Within r²SCAN, Zr8N7 [Fm-3m] is found to have a volume of 12.9 Å³ per atom.

Within r²SCAN, Cu2Pt4SiB2S10 [P2221] is found to have a volume of 17.1 Å³ per atom.

Within r2SCAN+U, Th2Ti2O7 [Fd-3m, no. 227] is found to have a volume of 13.2 Å³ per atom.

Within r²SCAN, Sr2Ir3O8 [C2/m, no. 12] is found to have a volume of 14.0 Å³ per atom.